Computed values

crystal	symmetry	theory	density [g/cm³]	cohesive energy [eV/atom]
ScH3	R-3c	DFT-r2SCAN	1.74	3.01